DFT results

When rock-salt TiC (Fm-3m) is calculated with SCAN, the density of states within about 0.4 eV of the Fermi level is 0.136 states/eV per atom.
We ran HSE06 on Al1 Ga2 Ni3 (No. 123) and found that its density of states within about 0.4 eV of the Fermi level is 0.304 states/eV per atom.
When Ag4 Au1 Pd3 Sc4 (No. 44) is calculated with PBEsol, the density of states within about 0.4 eV of the Fermi level is 0.508 states/eV per atom, the shear modulus (Hill average) is 42.14 GPa, the Young's modulus (Hill average) is 113.2 GPa, the highest zone-centre vibration of the computed cell is 244.7 cm⁻¹, the energy of mixing from ScAuAg and ScPdAg in the I4mm structure is -1.081 meV/atom and the Poisson's ratio (Hill average) is 0.343.
We ran r2SCAN on Al1 Se4 W1 (No. 65) and found that its density of states within about 0.4 eV of the Fermi level is 0.584 states/eV per atom and its highest zone-centre vibration of the computed cell is 353.2 cm⁻¹.
We ran PBEsol on C4 Hf2 Ta1 V3 (No. 5) (remark: doubtful: it relaxed to a cell whose proportions differ from the given one's by over 8%) and found that its density of states within about 0.4 eV of the Fermi level is 0.370 states/eV per atom, its shear modulus (Hill average) is 147.6 GPa, its Young's modulus (Hill average) is 361.1 GPa, its highest zone-centre vibration of the computed cell is 779.2 cm⁻¹, its energy of mixing from HfV2C2 and HfTa2C2 in the Immm structure is 20.81 meV/atom and its Poisson's ratio (Hill average) is 0.223.
When Cu3C (R-3c) is calculated with MS-B86bl, the density of states within about 0.4 eV of the Fermi level is 0.487 states/eV per atom.
We ran HISS on In2 Nb1 V5 (No. 139) and found that its density of states within about 0.4 eV of the Fermi level is 0.500 states/eV per atom, its highest zone-centre vibration of the computed cell is 304.3 cm⁻¹ and its energy of mixing from Nb3In and V3In in the P4/mmm structure is 65.76 meV/atom.
When Mo1 V4 (No. 2) is calculated with AM05, the density of states within about 0.4 eV of the Fermi level is 1.341 states/eV per atom.
We ran PBEsol on molybdenum diboride (No. 194) (at the lattice parameters of CrB2) and found that its density of states within about 0.4 eV of the Fermi level is 0.204 states/eV per atom.
We ran r2SCAN on Al1 Pd1 (No. 166) and found that its density of states within about 0.4 eV of the Fermi level is 0.307 states/eV per atom, its shear modulus (Hill average) is 53.67 GPa, its Young's modulus (Hill average) is 145.9 GPa, its elastic constant C11 is 266.8 GPa, its elastic constant C12 is 131.6 GPa and its elastic constant C13 is 116.3 GPa.
We ran HSE06 on Pt3Al (I4/mcm) and found that its density of states within about 0.4 eV of the Fermi level is 0.389 states/eV per atom.
We ran PBEsol on C4VMo7 (P3m1) and found that its density of states within about 0.4 eV of the Fermi level is 0.476 states/eV per atom, its shear modulus (Hill average) is 153.3 GPa, its Young's modulus (Hill average) is 389.7 GPa, its highest zone-centre vibration of the computed cell is 697.5 cm⁻¹, its energy of mixing from CV2 and CMo2 in the P-3m1 structure is -15.57 meV/atom and its Poisson's ratio (Hill average) is 0.271.
When Ge1 Hf1 Mo1 (No. 62) (biaxial ε_∥ = +1%, (010) plane) is calculated with SOGGA, the density of states within about 0.4 eV of the Fermi level is 0.468 states/eV per atom, the energy relative to the unstrained cell is 2.734 meV/atom and the mean in-plane stress, positive in tension is 2.743 GPa.
We ran PBEsol on O4 Si3 (No. 55) and found that its density of states within about 0.4 eV of the Fermi level is 0.086 states/eV per atom.
We ran LDA on Ca2 Ir1 N2 Rh1 (No. 47) and found that its density of states within about 0.4 eV of the Fermi level is 0.427 states/eV per atom.
We ran LDA on CuAg2Sn (C2/m) and found that its density of states within about 0.4 eV of the Fermi level is 0.306 states/eV per atom.
When titanium ditelluride (No. 8) is calculated with HSE06+D3(BJ), the density of states within about 0.4 eV of the Fermi level is 0.359 states/eV per atom.
We ran PBEsol on Be3Mn3Se4Te2 (P3m1) (remark: not the ground state) and found that its density of states within about 0.4 eV of the Fermi level is 0.497 states/eV per atom, its spin polarisation near the Fermi level is -41.72 % and its largest spin moment on one atom is 4.036 μB.
We ran PBEsol on Cl3 F5 Pd2 (No. 8) and found that its density of states within about 0.4 eV of the Fermi level is 0.668 states/eV per atom, its highest zone-centre vibration of the computed cell is 616.2 cm⁻¹ and its energy of mixing from PdF4 and PdCl4 in the I41md structure is 19.78 meV/atom.
We ran SOGGA on Hf2ZrSnSe6S2 (C2) and found that its density of states within about 0.4 eV of the Fermi level is 0.211 states/eV per atom.
When O1 S8 W3 (No. 65) is calculated with HSE06, the density of states within about 0.4 eV of the Fermi level is 0.355 states/eV per atom, the shear modulus (Hill average) is 48.76 GPa, the Young's modulus (Hill average) is 123.5 GPa, the highest zone-centre vibration of the computed cell is 508.4 cm⁻¹, the Poisson's ratio (Hill average) is 0.266 and the longitudinal speed of sound in a polycrystal is 5.906 km/s.
We ran HSE06 on Be3 Fe1 (No. 123) (remark: not the ground state; doubtful: it relaxed to a cell whose proportions differ from the given one's by over 8%) and found that its density of states within about 0.4 eV of the Fermi level is 0.243 states/eV per atom, its highest zone-centre vibration of the computed cell is 587.7 cm⁻¹ and its largest spin moment on one atom is 2.347 μB.
We ran HSE06 on Mo1 Te6 Ti2 (No. 12) and found that its density of states within about 0.4 eV of the Fermi level is 0.459 states/eV per atom.
When Co1 Pt4 (No. 87) is calculated with OFR2, the density of states within about 0.4 eV of the Fermi level is 1.224 states/eV per atom, the spin polarisation near the Fermi level is -19.76 % and the largest spin moment on one atom is 2.023 μB.